Hf2ZrSnS8 in P1, P1 order by HSE06+D3(BJ) (remark: doubtful: it includes the strain energy of another functional's geometry) => relative energy E_rel (reference: C2/m ordering) 1.247 meV/atom
triclinic Nb2 Pt1 S6 in P-1, no. 2, ordered Cm structure by PET-OMAD-S (machine-learned potential) (remark: doubtful: it includes the strain energy of another functional's geometry) => relative energy E_rel (reference: C2/m ordering) -0.002 meV/atom
monoclinic Mg1 Pb1 Se2 in Cm, no. 8 by SCAN (remark: doubtful: it includes the strain energy of another functional's geometry) => relative energy E_rel (reference: C2/m ordering) -10.09 meV/atom
monoclinic Ir1 Ni2 Pt1 Sc2 in C2/c, no. 15 by BEEF-vdW (remark: doubtful: it includes the strain energy of another functional's geometry) => relative energy E_rel (reference: C2/m ordering) 11.73 meV/atom